Simulation summary

When the gas-phase reaction SnCl3(SH) → SnCl3 + SH is calculated with ωB97M-V//PBE0-D3(BJ) (remark: not checked against measurements), the BDE at 298 K is 280.8 kJ/mol, the ΔG_rxn at 298 K and 1 bar is 238 kJ/mol, the ΔG_rxn at 500 K and 1 bar is 208 kJ/mol and the ΔG_rxn at 700 K and 1 bar is 178 kJ/mol.
When a free-standing (100) film of 8 cation layers cut from tetragonal (P42/nmc) ZrO2 (indexed on a 3.6 × 3.6 × 5.2 Å cell, with 1 H2O taken up on each face per 37 Å² cell) is calculated with r2SCAN+rVV10 (remark: not checked against measurements; it may have no barrier to the lower form; only metastable), the cation-plane spacing d(1–2), numbered from the outermost plane, mean of top and bottom is 1.443 angstrom, the cation-plane spacing d(2–3), numbered from the outermost plane, mean of top and bottom is 2.067 angstrom, the cation-plane spacing d(3–4), numbered from the outermost plane, mean of top and bottom is 1.629 angstrom and the cation-plane spacing d(4–5), numbered from the outermost plane, mean of top and bottom is 1.963 angstrom.
We ran PBEsol ΔSCF on r2SCAN geometries on Ti on Hf's site in HfSiO4 (I41/amd) (charge 0, atom: O with 1 Si at 1.63 Å, 1 Ti at 2.04 Å and 1 Hf at 2.29 Å, 2.0 Å from the defect) (remark: such values missed their lab check) and found that its ΔBE(O 1s) vs. defect-free bulk is -0.15 eV.
We ran optB86b-vdW on a 5-layer stack of WS2 in AbA BcB AbA BcB CbC stacking (site order: bottom to top, uppercase = anion) (remark: not checked against measurements) and found that its valence band edge Ev relative to the vacuum above the top surface is -5.351 eV and its conduction band minimum relative to the top vacuum level is -4.241 eV.